First-principles data

| Compound | Symmetry | System | Functional | Volume [Å³ per atom] |
|---|---|---|---|---|
| AlAsGaN | Pmm2 | -0.75% axial strain in the [100] direction | LDA | 16 |
| Li2NbO6Ta | C2/m | - | PBE | 13 |
| BaCaO6Sn2 | P4/mmm | - | PBE | 14 |
| Fe2Mn | C2/m | -2.25% axial strain in the [100] direction | MEAM (force field) | 12 |